DFT results

* the gas-phase ion-pair formation e⁻ + HfCl(NH2)3 → Hf(NH2)3⁺ + Cl⁻ + e⁻: PBE0-D3(BJ)//ωB97X-D3(BJ) (remark: not checked against measurements) 0 K thermochemical threshold energy 7.70 eV
* process ZnCl2(CO)(g) + e⁻ → ZnCl(CO)(g) + Cl⁺(g) + 2e⁻: PBE0-D3(BJ)//ωB97X-D3(BJ) (remark: not checked against measurements; a ligand is only loosely held, with no true bond) 0 K thermochemical threshold energy 17.39 eV
* gas-phase dissociative ionization e⁻ + Si(NMe2)(OMe)3 → Si(OMe)3⁺ + NMe2 + 2 e⁻: ωB97M-V//ωB97X-D3(BJ) (remark: not checked against measurements) 0 K thermochemical threshold energy 10.41 eV
* the gas-phase dissociative ionization e⁻ + IrOCl → IrO⁺ + Cl + 2 e⁻: r²SCAN-D4//ωB97X-D3(BJ) (remark: not checked against measurements) 0 K thermochemical threshold energy 13.46 eV
* gas-phase dissociative electron attachment e⁻ + Hf(NEtMe)4 → Hf(NEtMe)3 + NEtMe⁻: B2GP-PLYP-D3(BJ)//ωB97X-D3(BJ) (remark: not checked against measurements) 0 K thermochemical threshold energy 3.64 eV
* gas-phase dissociative electron attachment e⁻ + SiMe3(dmp) → SiMe3⁻ + dmp, dmp: 3-dimethylaminopropyl: ωB97M-V//ωB97X-D3(BJ) (remark: not checked against measurements) 0 K thermochemical threshold energy 2.98 eV
* gas-phase reaction e + RhH → H⁺ + Rh + 2e: r²SCAN-D4//ωB97X-D3(BJ) (remark: not checked against measurements; a ground state's spin is unsure; an atom's spin-orbit lowering may be too small) 0 K thermochemical threshold energy 16.55 eV
* gas-phase dissociative ionization e⁻ + SiCl2(NHtBu) → SiCl2⁺ + NHtBu + 2 e⁻: PBE0-D3(BJ)//ωB97X-D3(BJ) (remark: not checked against measurements) 0 K thermochemical threshold energy 12.09 eV